{"formula": "tetragonal InPt2U2", "sg": "P4/mbm", "case": "(100) surface plane, 11.5 Å slab", "xc": "DFT-PBEsol", "remark": "not the ground state", "theoretical energy band gap [eV]": 0.00, "experiment": "bulk InPt2U2 (U3Si2 type, P4/mbm): band gap 0 eV (a metal, no gap)"}
{"formula": "monoclinic lead hafnium oxide (PbHfO3)", "sg": "C2/m", "case": "(110) surface plane, 7.5 Å slab", "xc": "DFT-HSE06", "ionisation energy [eV]": 5.80}